Q: What does rev-vdW-DF2 give for the band of the symmetric C-H stretch of CH3 bonded to Si (3 modes per cell) at the reacting site before the step O-SiMe3* + AlMe2(OiPr) → O-AlMe(OiPr)* + SiMe4 (earlier: SiMe3(NMe2) binds at O-H and loses NMe2 as HNMe2) on α-cristobalite SiO2(101) with a single-silanol density of 4.9 nm⁻² (cell area 1.6 nm²) (remark: not checked against measurements)?
A: The integrated IR absorption intensity per cell, polarised along the surface normal is 2.5 km/mol.

Task: estimate the r2SCAN result for Pca2₁ HfO2 with 6.25% Sn on the cation sites ((001) layer, +2% biaxial strain, one quasi-random Hf30Sn2O64 structure, lowest polarization-inversion path found with no constraint on the path, 32 formula units) (remark: not checked against measurements; the path passes a structure below both polar states; its saddle is one of uniform reversal).
Answer: ferroelectric switching barrier 4.2 meV per formula unit

Task: estimate the PBEsol result for adsorbed atomic Cl on the (111) surface of Al (Fm-3m) (unreconstructed, with the B step (close-packed, with a triangular microfacet), on the vicinal (332) surface with terraces 13.1 Å wide, one Cl per 8.5 Å of step, with Cl in the terrace's middle, bonded to 1 Al of the terrace) (remark: converged only to about 0.04 eV).
Answer: work function change relative to the clean surface 0.40 eV

Task: estimate the HSE06 result for a Fe–Li defect pair (FeGa–LiGa) in wurtzite GaN (P63mc, hexagonal) (charge -1, spin 3, about Cs symmetry, nucleus: Ga with 4 N at 1.90 to 1.98 Å, 3.15 Å from the atom with the most spin, mean of 2 alike) (remark: a state with opposed spins is lower; not HSE06's ground state; the isotropic part lacks core polarization).
Answer: isotropic hyperfine parameter a(⁶⁹Ga) 11.6 MHz and dipolar hyperfine coupling T(⁶⁹Ga) (A∥ = A_iso + 2T) 1.24 MHz

Q: What does HSE06 on r2SCAN geometries give for a Ga atom (bonded to 5 O; to 4 O without the defect; 2.67 Å from the defect) at interstitial H (charge +1; as a hydroxyl; nearest metals Ga at 2.4 Å, Zn at 2.4 Å, Ga at 2.7 Å, Ga at 2.7 Å and Zn at 2.9 Å) in amorphous gallium zinc oxide with an atomic Ga:Zn ratio of 1:1 (remark: such values missed their lab check; a learned potential made the glass; includes a lasting rearrangement of the glass)?
A: The ⁷¹Ga QCC (C_Q) is 20.7 MHz.

Task: estimate the r2SCAN on HSE06 geometries result for a Sn–vacancy defect pair (SnGa–VAs) in cubic GaAs (charge +1, spin 1/2, about Cs symmetry, nucleus: Sn with 3 As at 2.71 to 2.73 Å, part of the defect, 3.32 Å from the atom with the most spin) (remark: this charge is never the stable one; the isotropic part lacks core polarization).
Answer: isotropic ¹¹⁹Sn hyperfine coupling constant A_iso -2713 MHz and ¹¹⁹Sn dipolar hyperfine coupling T (A∥ = a_iso + 2T) -52.9 MHz

Task: estimate the harmonic transition-state theory on optB88-vdW//rev-vdW-DF2 result for AlH(CH3O)(ads) → AlH(ads) + CH3O(ads) on Al-terminated ZrAl3-type ZrAl3(110) (remark: the same calculation in rev-vdW-DF2 missed its lab check on barriers).
Answer: 200 °C forward rate constant, log10(k/s⁻¹) 5.8, 300 °C forward rate constant, log10(k/s⁻¹) 7.0, 400 °C forward rate constant, log10(k/s⁻¹) 7.8 and log₁₀(k_−1/s⁻¹), reverse step, per site with θ = 1 for each reacting adsorbate, T = 300 °C 8.6

Q: What does optB88-vdW//rev-vdW-DF2 give for Co(Me-amd)2 adsorbed on Co/Si-terminated CoSi2(110) (Me-amd: N,N'-dimethylacetamidinate) (remark: the same calculation in rev-vdW-DF2 missed its lab check)?
A: The chemisorption or physisorption energy (negative if bound) is -3.50 eV and the E_form using solid Co and CH4, NH3 and H2 gases as references is 6.87 eV.

Q: What does r2SCAN give for an Al–Si defect pair (AlSi–SiC) in 4H-SiC (most favourable atomic arrangement for each defect charge) (remark: not checked against measurements)?
A: The defect relaxation volume in charge state +1 at E_F = E_VBM is 15.4 Å3, the defect relaxation volume in charge state +1 at E_F = E_CBM is 15.7 Å3, the dE_f/dε_∥ ((001) biaxial strain, tension positive, charge state +1, E_F = E_VBM) is -653 meV/% and the linear coefficient of E_f(ε) for uniaxial stress in the [100] direction, ε > 0 in tension, charge state +1, ε_F at the VBM is -261 meV/%.

Task: estimate the RPBE//rev-vdW-DF2 result for atomic Cl adsorbed on Rh(111) precovered with 9.9 AlCl per nm² (1.01 nm² cell) (remark: the same calculation in rev-vdW-DF2 missed its lab check on clean surfaces; the layer rearranges into a higher form than its reference, and a lower one may exist).
Answer: chemisorption or physisorption energy (negative if bound) -0.76 eV and coverage-induced change in adsorption energy from the clean surface (positive if weaker) 2.19 eV

Task: estimate the r2SCAN+rVV10 result for the reaction MeOH → OMe* + H* (dissociative adsorption) on W(110) with a half-monolayer (2×1) array of O adatoms in 3-fold hollow positions (1.13 nm² surface cell).
Answer: transition-state interatomic distance of the H–O bond broken in the reaction 1.18 Å and lower bound on the imaginary frequency of the transition state 843 cm-1

Task: estimate the r2SCAN+rVV10 result for a gain peak (mostly the bend of OH bonded to three Al; the 3rd highest in wavenumber of 3 such) in the infrared difference spectrum (after less before, reacting groups only, field normal to the surface, 20 cm-1 line width) of the step O-H* + HfCl4 → O-HfCl3* + HCl on hydroxylated α-Al2O3(1-102) slab bearing 4.1 terminal and 4.1 bridged OH per square nanometer of surface (cell area 1.2 nm²) (remark: such values missed their lab check in r2SCAN+rVV10; the product may have lower forms).
Answer: vibrational frequency in the harmonic approximation 1132 cm-1

Q: What does B2GP-PLYP-D3(BJ)//ωB97X-D3(BJ) give for the gas-phase dissociative electron attachment e⁻ + TeMe(OSiMe3) → TeMe + OSiMe3⁻ (remark: not checked against measurements)?
A: The thermochemical onset at 0 K is -0.13 eV.

Q: What does HISS give for an oxygen vacancy close to the interface between SiO2 and the polar faces of 4H-SiC (model 3) (0.8 Å into the amorphous SiO2 from interface 1, the Si face (0001) of 4H-SiC against SiO2, site bonded to 2 Si) (remark: one site in one model; the carrier is trapped on other atoms nearby; the same calculation in HSE06 missed its lab check)?
A: The effective U for charge state 0 is 4.84 eV.

Q: What does r2SCAN give for Ru replacing Co at the coincident-site interface formed by Si-terminated CoSi2(111) and N-terminated WC-type TaN(0001) (0.86 nm² of interface per solute atom, surface cell ratio 7:12, relative rotation 10.9°, residual TaN strain -2.2% / -2.2%) (remark: this method missed its lab check; an idealized interface, with no sites tried inside the TaN; a lower structure may exist; the clean interface may be only metastable; the conductor would break within itself first; the fracture surfaces are metastable)?
A: The Rice-Wang strengthening energy per solute atom (positive = strengthening, negative = embrittling), solute remaining on the CoSi2 surface is 0.61 eV and the ΔW_sep/A, solute on the CoSi2 fracture surface is 0.11 J/m².

Q: What does LAK on r2SCAN geometries give for a Ga atom (bonded to 5 O; 3.35 Å from the defect) at an O vacancy holding two H (charge +2; as one H on metal and a hydroxyl; the missing O was bonded to 1 Ga and 3 Zn; nearest metals Zn at 1.8 Å, Zn at 1.9 Å, Ga at 2.2 Å, Zn at 2.9 Å and Ga at 3.3 Å) in amorphous In-Ga-Zn-O (In:Ga:Zn = 1:3:2) (remark: such values missed their lab check; a learned potential made the glass; the sign means little, as η is near 1)?
A: The ⁷¹Ga QCC (C_Q) is 7.8 MHz.